{"compound": "Zn5S4Te", "space_group": "R3m", "method": "PBEsol+U", "calculated energy band gap [eV]": 0.30}
{"compound": "niobium tungsten boride Nb₂WB₆", "space_group": "R3̄m", "method": "rSCAN", "formation energy per atom [eV/atom]": -0.54}
{"compound": "indium aluminum arsenide InAl₃As₄", "space_group": "I4̄2m", "method": "HSE06", "remark": "doubtful: two programs disagree under PBEsol", "lattice parameter c [Å]": 11.55}
{"compound": "copper scandium aluminum oxide Cu₃ScAl₂O₆", "space_group": "C2/m", "method": "PET-OMAD-S (machine-learned potential)", "GH [GPa]": 72.98, "E_VRH [GPa]": 190.8, "highest zone-center phonon frequency of the computed cell [cm-1]": 729.4, "ΔH_mix relative to CuAlO₂ (R3̄m) and CuScO₂ (R3̄m) [meV atom⁻¹]": 29.35, "Poisson's ratio (Voigt–Reuss–Hill average)": 0.307, "polycrystalline longitudinal sound velocity [km/s]": 7.269}